First-principles data

compound  symmetry  functional  remark  ΔE relative to I4/mcm [meV per atom]
SrNbO3  P4/mbm  HISS  doubtful: it includes the strain energy of another functional's geometry  -5.03
CoGe2  C2/m  PET-OMat-S (machine-learned potential)  -  4.11